Crystal; Symmetry; Case; Method; Remark; Isotropic ⁶⁹Ga hyperfine coupling a [MHz]; Axial ⁶⁹Ga hyperfine coupling b (A∥ = a + 2b) [MHz]
β-Ga2O3; C2/m; Be on Ga's site next to Li on Ga's site, charge 0, spin 1/2, on the Ga site with 4 O at a mean 1.84 Å and the Ga site with 4 O at a mean 1.84 Å, about C1 symmetry, nucleus: Ga with 4 O at 1.82 to 1.86 Å, 3.14 Å from the atom with the most spin; PBEsol on HSE06 geometries; the isotropic part lacks core polarization; -41.8; 0.94
wurtzite GaN; -; (V(N)–Sn(Ga)) defect complex, charge +1, spin 1/2, about C1 symmetry, nucleus: Ga with 4 N at 1.93 to 1.95 Å, 3.13 Å from the atom with the most spin; DD-PBE0 on HSE06 geometries; the isotropic part lacks core polarization; 53.5; 2.70